Simulation summary

When a missing N atom paired with substitutional Hf on the Al site in 2H-AlN (charge -1, spin 1/2, about C1 symmetry, nucleus: Al with 3 N at 1.92 to 1.95 Å, 2.76 Å from the atom with the most spin) is calculated with HSE06 (remark: the isotropic part lacks core polarization), the isotropic ²⁷Al hyperfine coupling a is -46.2 MHz and the axial ²⁷Al hyperfine coupling b (A∥ = a + 2b) is 2.84 MHz.